Ti(CH3) adsorbed on Al-terminated γ-TiAl(110); r2SCAN+rVV10//rev-vdW-DF2 (remark: the same calculation in rev-vdW-DF2 missed its lab check; the energy of spin polarization is rev-vdW-DF2's; the slab's lower magnetic state isn't used); formation energy with Ti(s), CH4(g) and H2(g) as reference states 0.40 eV
amorphous Si3N4 with surface densities of 4.3 NH2 and 4.3 NH per nm², reaction [CH3O3S]* + MoO2Cl2 → Cl* + [CH3O3S]MoO2Cl at a full inhibitor layer of methanesulfonic acid (bound by MeSO3H + NH2* → CH3SO3* + NH3; 3.4 per nm²), 1.16 nm² cell, gas at 10 Pa; transition-state theory on ωB97M-V//r2SCAN+rVV10 (remark: not checked against measurements; from a constrained structure, not a true saddle; its edge-sharing tetrahedra may be unusually reactive; one patch of a glass that a learned potential made; the slab has a lower form; with estimated vibrations); log10 of the site-normalized net reaction rate in s⁻¹ at 250 °C, with competing channels neglected -15.5; log10 of the site-normalized net reaction rate in s⁻¹ at 400 °C, with competing channels neglected -12.2; log10 of the site-normalized net reaction rate in s⁻¹ at 550 °C, with competing channels neglected -10.1
low-density amorphous structure of InGaZnO4 at 5.53 grams per cubic centimetre, O atom (neighbours Ga at 1.89 Å (which has 4 O), In at 2.10 Å (5 O), In at 2.11 Å (6 O)), defect-free, quenched sample 2, 1 eV broadening, energy scale calibrated to ZnO's measured peak; LAK with a full core hole on r2SCAN geometries (remark: not checked against measurements; a learned potential made the glass); O K-edge σ_abs at peak 1 of 4 0.90 Mb; absolute height of the 2nd of 4 peaks in the oxygen K-edge absorption spectrum 0.87 Mb; peak absorption cross section σ_peak at the oxygen K edge (3rd peak out of 4) 0.71 Mb; σ_peak (O K-edge, peak 4 of 4) 0.36 Mb
gaseous ZrF4(OMe2), name: (dimethyl ether)tetrafluorozirconium; ωB97M-V//ωB97X-D3(BJ); ΔE for relaxation of the cation from the neutral geometry to a weakly bound fragment complex -1.19 eV